First-principles data

[hybrid DFT (HSE06)] orthorhombic zinc silicon nitride, carriers: electrons: minimum eigenvalue of the electron effective mass tensor at the HSE06 level = 0.34 m_e, HSE06 electron effective mass along the heaviest direction = 0.39 m_e, assured DOS mass m_d* for electrons from HSE06 = 0.35 m_e, HSE06 conduction-band complexity factor = 1, assured electron Fermi-surface complexity factor N_v*K* at the HSE06 level = 1, minimum same-k energy spacing from the lowest conduction band to the next near the conduction band minimum in HSE06 = 1.92 eV
[DFT (r2SCAN)] Nb2Se2S [P2_1/m]: volume = 19.9 Å³ per atom
[DFT (r2SCAN)] zinc-blende BeSe [F-43m]: total magnetic moment per atom = 0.00 Bohr magnetons per atom
[DFT (r2SCAN)] MgAl2Te4 [I-4]: r2SCAN-calculated ε_inf = 6.23
[DFT (r2SCAN)] Ta5W3 [P4/mmm]: spectral bandwidth of optical hyperbolicity = 0.00 eV, CIELAB chroma = 2, CIE L* = 77, a* value = -1, CIELAB b* = 2, minimum plasma energy over polarizations = 5.59 eV
[DFT (r2SCAN)] ThRu2Si2 [I4/mmm]: formation energy per atom = -0.99 eV/atom
[hybrid DFT (HSE06)] AgZn2AlS4 [I-42m]: calculated E_g^dir = 3.09 eV
[DFT (r2SCAN)] SrPtIn4 [Cmcm]: volume = 24.6 Å³ per atom
[DFT (r2SCAN)] monoclinic Nb6C5 [C2/m]: density ρ = 7.63 g/cc, energy relative to competing phases = -65 meV/atom, E_coh = 7.67 eV/atom, density of states at the Fermi level = 0.36 per eV per atom
[DFT (r2SCAN)] Sc4SiS2 [C2/m]: density ρ = 3.19 g/cc, energy relative to competing phases = 120 meV/atom, E_coh = 5.21 eV/atom, density of states at the Fermi level = 0.53 per eV per atom
[hybrid DFT (HSE06)] K3ScNb2O8 [P-3m1]: calculated energy gap = 5.58 eV
[an optimally tuned hybrid (PBE-based, with a spin-orbit correction)] CuBS2 [I-42d]: calculated difference between the minimum direct gap and the fundamental gap with the optimally tuned hybrid functional = 0.00 eV
[DFT (r2SCAN)] Sr2AgIn3 [P3m1]: total magnetic moment per atom = 0.00 Bohr magnetons per atom
[phonons at Γ and the response to a field (r²SCAN+rVV10)] Ga2SiTe [I-42d]: static dielectric constant ε_s (AMSET input) = 14.5, effective polar optical phonon energy = 24 meV
[DFT (r2SCAN)] CaNiPd3O8 [R-3m]: formation energy per atom = -1.07 eV/atom
[DFT (r2SCAN)] Zr6FeTe2 [P-62m]: volume = 21.4 Å³ per atom
[DFT (r2SCAN)] Ag3Au2Sn [Fddd]: volume = 18.3 Å³ per atom
[r²SCAN+rVV10, from the optical spectrum] Sr4Nb3O10 [I4/mmm]: free-carrier plasma energy = 3.65 eV
[DFT (r2SCAN)] Ti3Ni4Al2 [P-3m1]: intrinsic resistivity at 300 K = 125.5 uOhm cm
[DFT (r2SCAN)] Er3Fe4Ge4 [Immm] (remark: 4f moments left out): largest atomic magnetic moment = 2.63 μB, saturation magnetisation μ_0M_s = 0.00 T, absolute spin polarisation at the Fermi level = 0.00 %, energy advantage of parallel spin alignment over the best alternative arrangement = -79 meV per magnetic atom
[r²SCAN+rVV10] TiSnO4 [I4_1md]: bulk modulus K = 224 GPa
[r²SCAN+U] BiCrO4F [C2/m]: total magnetic moment per atom = 0.00 Bohr magnetons per atom
[DFT (r2SCAN)] PrGaO3 [R-3c]: volume = 11.6 Å³ per atom
[DFT (r2SCAN)] ordered Sr0.5Ca0.5P [P-62m]: r2SCAN-calculated ε_inf = 7.09